Simulation summary

Within HSE06-D3(BJ)//r2SCAN+rVV10 with a ωB97M-V cluster correction, the etch step (*Si)2(*SiH)SiBr + HF(g) → (*Si)2SiBrF + *SiH2 (HF breaking the Si-Si dimer bond) on H-terminated Si(100)-(2×1) (one H per dimer atom) (1.18 nm² slab model) (remark: r2SCAN+rVV10 missed its lab check on barriers) is found to have an activation barrier (from the adsorbed state) of 1.86 eV, a transition-state energy (relative to the separated reactants) of 1.58 eV and a reverse barrier of 2.87 eV.
Within HSE06-D3(BJ)//r2SCAN+rVV10, the etch step (*O)2Si(CH3)2 + HF(g) → (*O)SiF(CH3)2 + *OH (HF breaking the Si-O back bond) on amorphous SiO₂ surface bearing 4.1 Si-CH₃ groups per square nanometer (Si site with initial bond lengths Si-O 1.64, 1.65 Å and Si-C 1.84, 1.85 Å, breaking the 1.65 Å bond, 1.45 nm² cell) (remark: r2SCAN+rVV10 missed its lab check on barriers; may include the release of crowding strain; one patch of a glass that a learned potential made; one site of one small amorphous model) is found to have an activation barrier (from the adsorbed state) of 1.44 eV, a transition-state energy (relative to the separated reactants) of 1.04 eV and a reverse barrier of 1.28 eV.
Within optB88-vdW//r2SCAN+rVV10, the reaction O-[C6H11]* + Ru(EtCp)2 → O-Ru(EtCp)* + [C6H11]EtCp (Ru(EtCp)2 = bis(ethylcyclopentadienyl)ruthenium) at a full inhibitor layer of 3-hexyne (bound by hexyne + H* → C6H11*; 2.5 per nm²), less one molecule per cell, on non-crystalline HfO₂ with 6.7 surface OH groups per square nanometer (slab cell with a surface area of 1.19 nm²) (remark: not checked against measurements; crowded by its periodic images; one patch of a glass that a learned potential made) is found to have an activation barrier (from the adsorbed state) of 3.33 eV.
Within rev-vdW-DF2//r2SCAN+rVV10, the etch step *NH2 + *NH → *N + NH3(g) (NH3 forming from NH2 and a neighbouring NH; once the site has reacted with 3 HCl) on clean β-Si₃N₄(0001) surface (A = 1.50 nm² per surface cell) (remark: not checked against measurements; the initial surface may have a lower form; the surface is metastable, as it has a lower form) is found to have an activation barrier of 1.08 eV, a reverse barrier (from the adsorbed products) of 1.36 eV and an overall barrier (largest rise from any state to a later one, desorption included) of 1.84 eV.
Within RPBE//r2SCAN+rVV10, the reaction SiCl2(g) + H* → SiHCl2* (insertion in a surface bond) at a surface Ge atom next to Si on Si(001) surface with a 2×1 surface unit cell and H termination (lateral cell area of 2.36 nm²) (remark: not checked against measurements) is found to have an activation barrier (from the adsorbed state) of 0.58 eV, a transition-state energy (relative to the separated reactants) of 0.78 eV, a reverse barrier of 1.98 eV and an overall barrier (largest rise from any state to a later one) of 0.78 eV.